Simulation summary

LDA run on Pd3PtSe8 in C2/m, two-dimensional crystal, 2 layers thick finished: WF = 5.27 eV
r²SCAN+SOC run on BaAg4As2 in P42/mnm, (001) surface, 10.7 Å film finished: WF = 3.89 eV
HISS run on NiPt3Fe2 in P4/mmm, (110) face, 7.6 Å thin film finished: WF = 4.76 eV
r²SCAN run on Sc2PTe2, substitutional Cl on the Te site (Cl_Te) in a sheet, 4.17% Cl-doped (remark: doubtful) finished: WF = 5.34 eV